DFT-LDA gives ZrMnY2S6 (R3) a largest spin moment on one atom of 4.382 μB.